## surface-hydroxylated m-ZrO₂(-111) (4.5 OH_br/nm²), N atom (bonded to 2 C and Si) of intact adsorbed SiH3(NiPr2), 0.75 nm⁻² coverage
r2SCAN on r2SCAN+rVV10 geometries results
remark: a bond of the surface opens
Bader charge of N (ground state): -1.49 e
Bader charge of N (with the core hole, counting its charge): -1.31 e
adsorbate's gain of Bader electrons with the core hole (which overstates the charge transfer): 0.18